DFT results

CrOs3 (P6_3/mmc) by DFT-r2SCAN → compression modulus 336 GPa